With scalar-relativistic r2SCAN, we obtain for an isolated pair of neutral Br and Nb atoms (lowest electronic state found, spin-unrestricted) an expectation value of the total spin-squared operator S² at r = 0.3 Å of 1.00, an expectation value of the total spin-squared operator S² at r = 0.35 Å of 0.00, an expectation value of the total spin-squared operator S² at r = 0.4 Å of 0.00, an expectation value of the total spin-squared operator S² at r = 0.45 Å of 0.00, an expectation value of the total spin-squared operator S² at r = 0.5 Å of 2.00 and an expectation value of the total spin-squared operator S² at r = 0.6 Å of 0.00. Calculations on the gas-phase reaction Ru(CH2CHCHCH2)(PhEt) → Ru(CH2CHCHCH2) + PhEt (PhEt: ethylbenzene) with RPBE//PBE0-D3(BJ) (remark: not checked against measurements) yield a ΔH$_{r}$(T = 298 K) of 228.7 kJ mol⁻¹. With RPBE, we obtain for Cl in the Σ5 (001) twist grain boundary of FCC Cu (one solute per 0.64 nm² of boundary area) (remark: only its sign in r2SCAN was checked against measurements) a free-surface minus interface segregation energy per solute atom (Rice-Wang, negative = embrittling), with the most stable site on either fracture surface of -2.77 eV. Calculations on a Cr-for-Si substitution in beta-SiC (charge state +2, free-carrier scattering neglected, defect concentration 1 × 10²⁰ cm⁻³) with PBEsol (partly with r2SCAN force constants) + T-matrix and Boltzmann transport (remark: the same calculation in r2SCAN missed its lab check on dopants that give free carriers; the defect's scattering is probably a little low; from a small supercell, whose images affect the defect strongly) yield an avg. phonon-defect relaxation rate 1/τ$_{def}$ (f = 2 THz) of 0.22 ns⁻¹, an avg. phonon-defect relaxation rate 1/τ$_{def}$ (f = 3 THz) of 1.2 ns⁻¹, an avg. phonon-defect relaxation rate 1/τ$_{def}$ (f = 4 THz) of 4.2 ns⁻¹, an avg. phonon-defect relaxation rate 1/τ$_{def}$ (f = 6 THz) of 42 ns⁻¹, an avg. phonon-defect relaxation rate 1/τ$_{def}$ (f = 8 THz) of 120 ns⁻¹ and an avg. phonon-defect relaxation rate 1/τ$_{def}$ (f = 12 THz) of 110 ns⁻¹. With r2SCAN with semicore states, we obtain for the 36 Ga atoms in amorphous In-Ga-Zn oxide (In:Ga:Zn = 1:2:1) (defect-free, quenched sample 1) (remark: such values missed their lab check; a learned potential made the glass) an overall mean magnitude of the ⁷¹Ga NMR quadrupolar coupling C_Q of 18.6 MHz, an average absolute ⁷¹Ga NQCC (C_Q) across the 18 sites bonded to 4 O atoms of 20.6 MHz and an average absolute ⁷¹Ga NQCC (C_Q) across the 17 sites bonded to 5 O atoms of 16.3 MHz. Calculations on an O-site vacancy in quartz (SiO$_{2}$) (P3$_{2}$21) (total spin moment of 1 μB in the +1 charge state and 0 μB in the 0 charge state, with a metastable structure in the 0 charge state) with DD-r2SCAN (remark: one charge is never the lowest (negative U); such values missed their lab check) yield a vertical emission energy for recombination of a conduction band electron with the defect in charge state +1 of 2.08 eV, an E$_{abs}$ for electron photoemission to the conduction band from q = 0 (vertical) of 5.28 eV, a vertical luminescence energy for valence-band hole capture, initial defect charge 0 of 5.30 eV and a vertical photoionization energy for hole emission from charge state +1 of 8.50 eV. With r2SCAN+rVV10, we obtain for tantalum-doped TiO$_{2}$ (anatase) with titanium vacancies (Ti sites per 16 f.u.: 4 substituted, 1 empty) (lowest-energy config. found, stress σ = 0) (remark: this method missed its lab check; the rutile cell can't hold a distortion that may lower it; these methods wrongly put other TiO2 phases below rutile) an energy relative to rutile of 21.9 meV per formula unit. Calculations on a Zn-for-Al substitution in AlAs (charge state -1, free-carrier scattering neglected, defect concentration 1 × 10²⁰ cm⁻³) with PBEsol (partly with r2SCAN force constants) + T-matrix and Boltzmann transport (remark: the same calculation in r2SCAN missed its lab check on dopants that give free carriers; the defect's scattering is probably a little low) yield a κ$_{L}$ (300 K, boundary MFP 20 nm) of 6.72 W/m-K, a κ$_{L}$ (300 K, boundary MFP 100 nm) of 14.6 W/m-K and a κ$_{L}$ (300 K, boundary MFP 1000 nm) of 28.2 W/m-K. Calculations on substitutional N at the O site in a-InGaZnO with In:Ga:Zn = 1:4:1 (site: O, original bonds: O–Ga 1.83 Å, O–Ga 1.87 Å, O–Ga 1.97 Å) with HISS (remark: a learned potential made the glass; not checked against measurements, and a related check on crystals missed; one site in one model) yield a charge-state transition level (1+/1−) under the CBM of 1.75 eV and a charge-state transition level (1+/1−) referenced to the VBM of 2.19 eV. With r²SCAN, we obtain for an H atom (of a hydroxyl; nearest O at 1.001 and 1.61 Å; its O has Ga at 1.98 Å (which has 5 O), Ga at 2.04 Å (5 O), In at 2.44 Å (5 O)) at interstitial H (charge -1; as a hydroxyl; nearest metals Ga at 2.4 Å, Ga at 2.5 Å, Ga at 2.5 Å, Ga at 2.8 Å and In at 2.9 Å) in amorphous indium gallium oxide with an atomic In:Ga ratio of 1:1 (remark: such values missed their lab check, which had only other elements; a learned potential made the glass; it may ionize in a larger cell; metals trap two of the electrons, and in HSE06 such forms are almost never as stable as charge +1; includes a lasting rearrangement of the glass) a ²H quadrupole coupling constant C_Q of 0.186 MHz and an asymmetry parameter η of the electric field gradient tensor of 0.04. With DD-PBE0 on HSE06 geometries, we obtain for a Cu-for-Ga substitution in β-Ga$_{2}$O$_{3}$ (C2/m) (charge 0, spin 1, on the Ga site with 6 O at a mean 2.00 Å, about Cs symmetry, nucleus: O with 3 Ga at 1.87 to 2.07 Å and 1 Cu at 2.05 Å, 2.05 Å from the atom with the most spin, mean of 2 alike) a Fermi contact hyperfine coupling a$_{iso}$ of ¹⁷O of -24.5 MHz, a ¹⁷O anisotropic HFCC A$_{aniso}$ (A∥ = A$_{iso}$ + 2A_aniso) of -11.0 MHz, a ¹⁷O quadrupole coupling constant of -2.37 MHz and a Voronoi atomic spin population ρ of 0.119 electrons. With ωB97M-V//ωB97X-D3(BJ), we obtain for gaseous [AlH3]2 (name: aluminium trihydride dimer) an ionisation energy (vertical) of 11.11 eV and an IP_ad of 9.65 eV. Calculations on BH$_{2}$F(ads) → BH$_{2}$(ads) + F(ads) on the Mo(321) surface with optB88-vdW//rev-vdW-DF2 (remark: not checked against measurements) yield a ΔE of reaction with adsorbates at infinite separation of -1.21 eV. Calculations on a surface Ti atom (bonded to 6 O; 1.5 Å below the adsorbate-free surface's top heavy atom) beside reacted MoF6 (split into F5MoO (with O from the slab, on Ti) and F (on Ti)) on hydroxylated (001) surface of anatase TiO$_{2}$ with 4.7 terminal OH groups per nm² (adsorption density 0.78 nm⁻²) with PBEsol ΔSCF on r2SCAN+rVV10 geometries (remark: its lab check passed, but had no case like this; the real surface's full reconstruction is left out; other products may be lower; less sure for a transition metal in a compound) yield a Ti 2p3/2 relative binding energy (substrate line set to zero) of 0.08 eV. Calculations on Co(iPr-amd)2 adsorbed on Si-terminated CoSi2(111) (iPr-amd: N,N'-diisopropylacetamidinate) with r2SCAN+rVV10//rev-vdW-DF2 (remark: the same calculation in rev-vdW-DF2 missed its lab check on binding energies; may be bound too weakly, as this method favours another spin) yield a harmonic-oscillator adsorption free energy at 10 Pa, 200 °C of -0.89 eV, a harmonic-oscillator adsorption free energy at 10 Pa, 300 °C of -0.51 eV and a harmonic-oscillator adsorption free energy at 10 Pa, 400 °C of -0.14 eV. Calculations on gaseous PtBr2 (name: platinum dibromide) with ωB97M-V//ωB97X-D3(BJ) yield a Pt 5d component of the MO emptied upon vertical ionization of 55 %, a Pt 6s component of the MO emptied upon vertical ionization of 32 %, a Br 4p component of the MO emptied upon vertical ionization of 12 % and an rms radius of the hole orbital for vertical ionization of 1.4 Å.